Computed values

tetragonal LaPtAuSi2(100) slab [P4/nmm], 8.6 Å film
functional: HISS+SOC
work function: 4.27 eV

tetragonal RuRh3(100) slab [I4/mmm], 7.5 Å film
functional: r²SCAN
work function: 5.09 eV

D022 NbAl3(100) slab [I4/mmm], 9.6 Å film
functional: GGA-PBEsol
work function: 4.44 eV

monoclinic Ta2Mo2C3(001) slab [C2/m], 15.6 Å film
functional: r2SCAN+SOC
work function: 3.89 eV

hexagonal BaAgBi(11-20) slab [P-6m2], 12.2 Å film
functional: GGA-PBEsol
work function: 3.31 eV

Pt2SnBi, thin (001)-oriented layer, about 15 Å thick ({10-10} on the underlying hexagonal axes), with P for the outermost Bi
functional: r²SCAN
work function: 5.40 eV

RhPt2Al3, thin (110)-oriented layer, about 8 Å thick, with Ti for the outermost Al
functional: r²SCAN
work function: 4.42 eV

MgLa2 [Cmcm], (100) surface, 5.7 Å film
functional: v2-sregTM
work function: 3.02 eV

TiPt5 [Cmmm], (100) surface, 3.9 Å film
functional: TM
work function: 5.34 eV

orthorhombic TiV2WN2(100) slab [Imm2], 5.9 Å film
functional: GGA-PBEsol
work function: 3.96 eV

YZrZn2 [P4/mmm], (110) surface, 4.8 Å film
functional: HSE
work function: 3.75 eV

TaS2, Bi substituting for S in a sheet, 1 in 24
functional: r2SCAN+SOC
remark: doubtful
work function: 5.05 eV

TiV3 [Cmcm], (001) surface, 10.5 Å film
functional: HSE
work function: 4.62 eV

Ga2TeS, neutral Ga antisite on the S site in a sheet, 48-atom cell
functional: r²SCAN
remark: doubtful
work function: 5.17 eV

tetragonal YTi2S4I(101) slab [P4/mmm], 4.1 Å film
functional: GGA-PBEsol
work function: 4.57 eV

La2Ni3 [Cmce], (110) surface, 4.4 Å film
functional: GGA-PBEsol
work function: 2.61 eV

rhombohedral BaPdCuSi(11-20) slab [R3m], 8.4 Å film
functional: r²SCAN
work function: 3.02 eV

rhombohedral Cu2Sb3(10-11) slab [R-3c], 8.4 Å film
functional: r²SCAN
work function: 4.56 eV

trigonal Pt7Ag2(0001) slab [P-31m], 13.8 Å film
functional: GGA-PBEsol
work function: 5.83 eV

orthorhombic LaRhSi2(001) slab [Cmcm], 4.2 Å film
functional: GGA-PBEsol
work function: 3.88 eV

VNi2Ge [P21/m], (010) surface, 5.7 Å film
functional: HSE
work function: 4.64 eV

orthorhombic V2RhPt3(110) slab [Pmm2], 8.7 Å film
functional: HSE
work function: 5.03 eV

rhombohedral Ti3AgS6(11-20) slab [R-3], 11.7 Å film
functional: GGA-PBEsol
work function: 5.46 eV

hexagonal MgAlB4(11-20) slab [P6/mmm], 9.1 Å film
functional: HSE
work function: 4.69 eV